Calculations on tetragonal TiNaSe2 in I-4m2 with DFT-LDA yield a DOS within ~0.2 eV of EF of 0.762 states/eV per atom, an average electron speed at the Fermi level of 2.078 10⁵ m/s, a spin polarization near EF of 23.69 % and a maximum spin magnetic moment on a single atom of 0.489 μ_B.
With TPSS, we obtain for orthorhombic TiTa2ZrB4 in Pmm2 a DOS within ~0.2 eV of EF of 0.373 states/eV per atom.
With WC, we obtain for YPdP in P63/mmc (remark: doubtful) a DOS within ~0.2 eV of EF of 0.363 states/eV per atom.
Calculations on tetragonal ZrY2P3 in I4/mmm (-0.5% isotropic strain within the (001) plane) with GGA-PBEsol yield a DOS within ~0.2 eV of EF of 0.259 states/eV per atom, a strain energy Es of 0.964 meV atom⁻¹ and a half-trace of the in-plane stress tensor (compression negative) of -1.490 GPa.
Calculations on tetragonal PdMoV in P4/nmm with vdW-DF3-opt2 yield a DOS within ~0.2 eV of EF of 0.959 states/eV per atom.
With GGA-PBEsol, we obtain for trigonal Mo6Ta2Nb in P-31m a DOS within ~0.2 eV of EF of 0.490 states/eV per atom.
Calculations on beta1-AlCu3 in Fm-3m with DFT-LDA yield a DOS within ~0.2 eV of EF of 0.252 states/eV per atom and an average electron speed at the Fermi level of 12.16 10⁵ m/s.
Calculations on tetragonal RhIr2Fe in I-4m2 with GGA-PBEsol yield a DOS within ~0.2 eV of EF of 1.071 states/eV per atom, an average electron speed at the Fermi level of 3.593 10⁵ m/s, a spin polarization near EF of 3.63 %, a GH of 171.8 GPa, a polycrystalline Young's modulus (Hill) of 429.1 GPa and a stiffness matrix element C11 of 429.4 GPa.
With HSE, we obtain for cubic SnZnCuRu in F-43m a DOS within ~0.2 eV of EF of 0.417 states/eV per atom, an average electron speed at the Fermi level of 7.465 10⁵ m/s and a Poisson's ratio (Voigt–Reuss–Hill average) of 0.427.
With DFT-LDA, we obtain for GaAl4N3As2 in R3m a DOS within ~0.2 eV of EF of 0.241 states/eV per atom.
With optPBE-vdW, we obtain for InSn in P4/mmm (-2% uniaxial strain along [100]) a DOS within ~0.2 eV of EF of 0.528 states/eV per atom and an average electron speed at the Fermi level of 10.57 10⁵ m/s.
With HSEsol, we obtain for CaPtAl2 in R3m a DOS within ~0.2 eV of EF of 0.349 states/eV per atom and an average electron speed at the Fermi level of 8.042 10⁵ m/s.